compound & symmetry & system & theory & remark & result & observed \\
\hline
NbSe2Br2 & C2/m & +3.6% biaxial strain in the (001) plane & DFT-LDA & doubtful & directional harmonic mean hole mass ⟨1/mh*⟩⁻¹ 1.420 m₀ & - \\
Zn2PI & - & free-standing 2D crystal & PBEsol+D3(BJ) & doubtful & EA 2.2 eV & - \\
zinc-blende niobium nitride & F-43m & - & GGA-PBEsol & - & formation energy per atom -0.9 eV per atom & NbN (phase not stated): formation enthalpy = -59 kcal/mol (298 K) \\
HfTaSe2Te2 & - & free-standing 2D crystal, +4% uniaxial strain along the shortest lattice vector & SevenNet-0 (machine-learned potential) & - & ΔE vs. the undeformed cell 5.515 meV per atom; σ2D (uniaxial, tensile positive) 1.087 N/m & - \\
tetragonal CdZnO2 & P-4m2 & +1.5% [110]/[001] shear strain & WC & - & frequency of the lowest Γ-point optical mode (negative values denote imaginary frequencies) 95.75 1/cm & - \\
open-framework Si (Si24) & Cmcm & -2.25% biaxial strain in the (001) plane & GGA-PBE & - & frequency of the lowest Γ-point optical mode (negative values denote imaginary frequencies) 56.41 1/cm & - \\
trigonal Sb2GaP2As & P3m1 & with the lattice vectors of In2GaP2As & GGA-PBE & - & average DOS within approximately ±0.2 eV of the Fermi level 0.473 states/eV per atom & - \\
LaMn4P4 & I4/m & - & GGA-PBE & - & magnetic moment per atom 0.0 Bohr magnetons per atom & - \\